First-principles data

When monoclinic MoO<sub>2</sub> (010) with a tetragonal Sn (100) overlayer is calculated with r²SCAN+rVV10, the separation work is 0.829 J/m^2, the minimum interfacial distance is 2.16 Å and the ΔΦ (Sn relative to MoO<sub>2</sub>) is -1.96 eV.